Simulation summary

MEAM (force field) predicts that FeCoNi₄ (space group No. 47) has a minimum optical phonon frequency ω_min at the Γ point (imaginary modes negative) of 107.7 cm^-1.